Simulation summary

## triclinic C18H15ClN2O2S [P-1, No. 2]
r2SCAN+rVV10 results
average Bader volume per C atom: 10.1 Å^3
average Bader volume per H atom: 6.4 Å^3
average Bader volume per O atom: 18.9 Å^3
average Bader volume per N atom: 16.0 Å^3
average Bader volume per S atom: 6.8 Å^3
average Bader volume per Cl atom: 33.2 Å^3

## Sr3Mn2VO9 [P2/c]
r2SCAN+U results
average Bader volume per Sr atom: 15.0 Å^3
average Bader volume per Mn atom: 6.9 Å^3
average Bader volume per V atom: 6.2 Å^3
average Bader volume per O atom: 11.8 Å^3